Computed values

Q: What does r²SCAN+rVV10 give for GaN(10-10):F,H (one F per top Ga, one H per top N) with 6.1 N nm⁻² each swapped for 3 F (0.99 nm² cell) (remark: from a provisional projection)?
A: The ⟨ICOHP⟩ of F–Ga bonds, added F bound to 2 Ga is -4.33 eV and the mean ICOBI per F–Ga bond, added F with 2 Ga neighbors is 0.38.